With r2SCAN+rVV10, we obtain for a (001)-oriented surface of Cs2HgI4 (cesium tetraiodomercurate(II)) (No. 11) (Cs termination above I, from the bulk band edges) an ionisation energy of 5.23 eV.
Calculations on the farringtonite tribasic magnesium phosphate(001) surface (No. 14) (a half layer of Mg termination above O, from the bulk band edges) with HSE06 yield an ionisation energy of 7.79 eV.
Calculations on a (100)-oriented surface of chiolite (Al3Na5F14) (a half layer of F termination above 2 Na, from the bulk band edges) with r2SCAN yield an ionisation energy of 7.79 eV.
Calculations on the alpha-sodium ferrite(10-11) surface (a half layer of Na termination above O, from the bulk band edges) with r2SCAN+U yield an ionisation energy of 4.29 eV.